Simulation summary

ScIr2In (Fm-3m)
functional: DFT-r2SCAN
length of lattice vector a: 6.428 Å
crystal density: 13.61 g cm⁻³
mean nearest-neighbor separation: 2.783 Å

UPS (I4/mmm)
functional: DFT-PBEsol
N(E) within ~0.2 eV of E$_F$: 1.517 states/eV per atom
spin polarization near the Fermi level: 61.93 %
largest local spin magnetic moment μ$_{spin}$: 1.478 μB
observed: UPS (ZrSiS type, P4/nmm): ordered moment 1.6 μB (for U)

PbZr$_5$C$_3$Ge$_3$ (P3m1)
functional: DFT-r2SCAN
N(E) within ~0.4 eV of E$_F$: 0.507 states/eV per atom

Au$_3$Cu$_7$ (C2/m), uniaxial strain ε = +1.2% along [100]
functional: DFT-r2SCAN
length of lattice vector a: 13.76 Å
lattice constant b: 3.748 Å
c: 5.321 Å
crystal density: 12.84 g cm⁻³
mean nearest-neighbor separation: 2.619 Å
d$_{min}$(Au–first shell): 2.599 Å